- oxygen vacancy in amorphous In–Ga–O (In:Ga = 2:1), number of atoms: 180, sample index: 8: HSE06 (relaxed in HSE06) + transition-state theory with r2SCAN prefactors (remark: a learned potential made the glass; not checked against measurements) log10 D0 (cm²/s), q = +2, 100–400 °C -1.2
- oxygen vacancy in amorphous In–Ga–O (In:Ga = 1:1), number of atoms: 180, sample index: 3: r2SCAN + transition-state theory (remark: a learned potential made the glass; not checked against measurements; corrected for the glass's own relaxation) log10 D0 (cm²/s), q = +2, 100–400 °C -0.5
- an O vacancy in amorphous In-Zn oxide (In:Zn = 5:1), 174-atom sample no. 6: HSE06 (relaxed in HSE06) + transition-state theory with r2SCAN prefactors (remark: a learned potential made the glass; not checked against measurements) log10 D0 (cm²/s), q = +2, 100–400 °C -0.8
- H interstitial in amorphous In-Ga-Zn-O (In:Ga:Zn = 5:1:6), number of atoms: 162, sample index: 2: DD-PBE0 + transition-state theory with r2SCAN prefactors (remark: a learned potential made the glass; the activation energy is too high, to judge by measurements) log10 D0 (cm²/s), q = +1, 100–400 °C -2.1
- oxygen vacancy in amorphous In–Zn–O (In:Zn = 2:1), number of atoms: 168, sample index: 3: HISS + transition-state theory with r2SCAN prefactors (remark: a learned potential made the glass; not checked against measurements; corrected for the glass's own relaxation; a lower path may be missing) log10 D0 (cm²/s), q = +2, 100–400 °C -1.7